First-principles data

lanthanum copper oxytelluride (P4/nmm, #129) was studied in r2SCAN, where its orientationally averaged effective hole mass (harmonic average) equals 0.481 m0. Within PET-MAD-S 1.6 (machine-learned potential), PdAuAl₂ (C2/m, #12) is found to have an average volume per atom of 16.1 Å³ per atom. Within rev-vdW-DF2, Y₂Ag₅Si₂ (P4/mmm, #123) is found to have a DOS near E_F (about ±0.2 eV) of 0.522 states/eV per atom. Within HSE06, Zr2MnZn (P4/mmm) is found to have a lowest q = 0 optical phonon frequency ν_opt (minus sign if imaginary) of 115.2 cm^-1.